DFT results

NaAuCl₂ (P3m1) by PBE+D3(BJ) => calculated smallest direct gap 0.255 eV